Mg2Ni3B in R-3m, neutral Mg on the Ni site, 24-atom supercell, elemental reference states / mBEEF (remark: doubtful: it includes the strain energy of another functional's geometry) / defect formation energy: 1.42 eV